Calculated properties

MnCd$_{4}$Te$_{5}$ (space group I$\bar{4}$m2) / r2SCAN+rVV10 / net moment: 0.00 μB per atom
RuMn$_{2}$Ba$_{3}$O$_{9}$ (space group R3m) / r2SCAN+U / net moment: 0.00 μB per atom
Y2O2Te (space group I4/mmm) / r2SCAN+rVV10 / net moment: 0.00 μB per atom
CaBaTe$_{4}$ (space group P4/nbm) / r²SCAN / net moment: 0.00 μB per atom
PtNa$_{2}$Se$_{2}$ (space group Cmc2$_{1}$) / HSE06+D3 / net moment: 0.00 μB per atom
Sc3S (space group Cmcm) / r²SCAN (remark: the magnetic order is undecided) / net moment: 0.00 μB per atom
GaMn$_{2}$Si (space group I4mm) / r²SCAN / net moment: 0.12 μB per atom
K2LiInAs2 (space group Cmce) / r2SCAN+rVV10 / net moment: 0.00 μB per atom
W$_{4}$Hf$_{9}$As (space group P6$_{3}$/mmc) / r²SCAN / net moment: 0.00 μB per atom
MgZn3O4 (space group I4/mmm) / r²SCAN / net moment: 0.00 μB per atom
Al$_{2}$MnO$_{4}$ spinel (space group Fd$\bar{3}$m) / r2SCAN+U / net moment: 0.00 μB per atom
ScI$_{3}$ (space group R$\bar{3}$) / r2SCAN+rVV10 / net moment: 0.00 μB per atom
Al$_{3}$IrSc$_{4}$ (space group Pmmm) / r²SCAN / net moment: 0.00 μB per atom
Sm4O4Se3 (space group Amm2) / r²SCAN (remark: 4f moments left out) / net moment: 0.00 μB per atom
Nb$_{2}$Ti$_{3}$Ni$_{3}$Li$_{4}$O$_{16}$ (space group P1) / r2SCAN+U / net moment: 0.00 μB per atom
Ta$_{2}$La$_{2}$BaN$_{6}$ (space group I4/mmm) / r²SCAN / net moment: 0.00 μB per atom
InHg$_{2}$AgSe$_{4}$ (space group I$\bar{4}$2m) / r2SCAN+rVV10 / net moment: 0.00 μB per atom
RhNaO$_{2}$ (space group P6$_{3}$/mmc) / r2SCAN+rVV10 / net moment: 0.00 μB per atom
Zr$_{2}$ScN (space group Cmmm) / r²SCAN / net moment: 0.00 μB per atom
Na2CuF4 (space group P21/c) / r2SCAN+U (remark: the magnetic order is undecided) / net moment: 0.14 μB per atom
Li2VOF4 (space group Cmcm) / r2SCAN+U (remark: the magnetic order is undecided) / net moment: 0.12 μB per atom
HfZr3C2 (space group P-3m1) / PBEsol / net moment: 0.00 μB per atom
NiV2O6 (space group P-1) / r2SCAN+U (remark: the magnetic order is undecided) / net moment: 0.22 μB per atom
Fe$_{11}$MoSm (space group Imm2) / r²SCAN (remark: 4f moments left out) / net moment: 2.02 μB per atom